- Hf<sub>2</sub>FeRh (P4/mmm, No. 123): r2SCAN meta-GGA resistivity times mean free path along worst axis 14.5 ×10⁻¹⁶ Ω m², spin polarisation of current 52 %
- Hf3TiV8 (Cm): r2SCAN meta-GGA resistivity times mean free path along worst axis 24.8 ×10⁻¹⁶ Ω m², spin polarisation of current -1 %